First-principles data

## Sb2SSeTe, neutral V(S) defect in a sheet, 35-atom cell, from the pure elements
PET-OMat-S (machine-learned potential) results
formation energy: 1.02 eV

## ordered GaP$_{0.4}$As$_{0.6}$ (100) surface (Imm2, no. 44), 7.9 Å thin film
PET-OMAD-S+D3(BJ) (machine-learned potential) results
specific surface energy: 1.02 J/m2